According to PBEsol on HSE06 geometries, a ruthenium interstitial defect (Ru_i) in alpha-alumina [R-3c] (charge +3, spin 1/2, about C1 symmetry, nucleus: Al with 6 O at 1.85 to 1.99 Å, 3.37 Å from the atom with the most spin, the lower in isotropic coupling's size of 2 such) has an aluminum-27 nuclear quadrupole coupling eQV_zz/h of 1.41 MHz and a local spin population from Voronoi analysis of 0.004 electrons.

According to r2SCAN on HSE06 geometries, a boron-on-aluminum substitution adjacent to a carbon-on-nitrogen substitution (BAl–CN) in wurtzite aluminum nitride (charge 0, spin 1/2, about C1 symmetry, nucleus: Al with 3 N at 1.87 to 1.91 Å and 1 C at 2.02 Å, 2.02 Å from the atom with the most spin) has an aluminum-27 nuclear quadrupole coupling eQV_zz/h of 4.01 MHz and a local spin population from Voronoi analysis of 0.025 electrons.